Computed values

1. the gas-phase dissociative electron attachment e⁻ + MgCp(tBu) → MgCp + tBu⁻: B2GP-PLYP-D3(BJ)//ωB97X-D3(BJ) (remark: not checked against measurements) minimum energy thermochemically required for the reaction at 0 K 2.22 eV
2. gas-phase dissociative ionization e⁻ + Si(iBu)Cl3 → Si(iBu)Cl2 + Cl⁺ + 2 e⁻: CCSD(T)//ωB97X-D3(BJ) (remark: not checked against measurements) minimum energy thermochemically required for the reaction at 0 K 17.67 eV
3. gas-phase dissociative ionization e⁻ + Ag(MeCp) → Ag⁺ + MeCp + 2 e⁻: CCSD(T)//ωB97X-D3(BJ) (remark: not checked against measurements) minimum energy thermochemically required for the reaction at 0 K 9.06 eV
4. gas-phase ion-pair formation e⁻ + ZrH(iPr)3 → Zr(iPr)3⁺ (rearranged) + H⁻ + e⁻: r²SCAN-D4//ωB97X-D3(BJ) (remark: not checked against measurements) minimum energy thermochemically required for the reaction at 0 K 7.23 eV